Simulation summary

Within r2SCAN, VNbO5 (space group #9) (+3% axial strain in the [010] direction) is found to have a volume of 11.4 Å³ per atom.

ordered Sn0.5Si2.5N4 (space group #82) (in the GeSi5N8 lattice) was studied in LDA, where its calculated band gap equals 3.66 eV.

CuSiP2 (space group #122) (-1.2% axial strain in the [100] direction) was studied in PBEsol, where its calculated band gap equals 0.00 eV.

YGdO4 (space group #12) (C2/m configuration, 64% heteroatomic pairs) was studied in PBEsol, where its formation energy equals -3.07 eV per atom.

GaZn2Cu5 (space group #139) (+2.4% axial strain in the [110] direction) was studied in r2SCAN, where its volume equals 12.4 Å³ per atom.

CuTi6TeSe (space group #174) was studied in SevenNet-l3i5 (machine-learned potential), where its volume equals 17.0 Å³ per atom.

CoPtCu5 (space group Cm) (+2% biaxial strain in the (001) plane) was studied in r2SCAN, where its density of states within about 0.2 eV of the Fermi level equals 0.553 states/eV per atom, its spin polarisation near the Fermi level equals -47.47 % and its largest spin moment on one atom equals 1.961 μB.

Li7Pt (space group #225) ((001) plane strained biaxially by +2%) was studied in PBEsol (remark: doubtful: the k-mesh, or the interpolation on it, may be too coarse), where its density of states within about 0.2 eV of the Fermi level equals 0.357 states/eV per atom.

monoclinic Cu2SiS3 was studied in HSE06, where its shortest distance from S to its first shell of neighbours equals 2.089 Å and its longest distance from S to its first shell of neighbours equals 2.386 Å.

Si7C (space group #6) (in the Ge7C lattice) was studied in PBEsol, where its calculated band gap equals 0.00 eV.

Within WC, InCu2AgAu (space group #160) is found to have a density of states within about 0.2 eV of the Fermi level of 0.325 states/eV per atom.

C4H10Se (space group #4) (at 3 GPa) was studied in rVV10 (remark: without LO-TO splitting), where its highest zone-center phonon equals 3079 cm⁻¹.

monoclinic GaTe (space group #12) was studied in r2SCAN, where its electron effective mass equals 0.24 electron masses.

Within DD-RSH-CAM, C6H2B2Cl2O4 (space group #2) is found to have a calculated smallest direct gap of 6.561 eV.

Nb2Pt2GeSi (space group Pmc21) was studied in r2SCAN, where its density equals 11.99 g/cm³, its mean distance to the nearest neighbour equals 2.493 Å, its lattice constant a equals 3.850 Å, its lattice constant b equals 7.486 Å, its lattice constant c equals 6.504 Å and its mean distance from the Pt site to its 4 nearest neighbours equals 2.470 Å.

Within HSE06, PdZr6Se2 (space group #189) (at 5 GPa) is found to have a volume of 19.2 Å³ per atom.